germanium-III, (001)-oriented surface, H-capped slab of thickness 10.5 Å
functional: HSE06@PBE
conduction band minimum below the vacuum level: 3.6 eV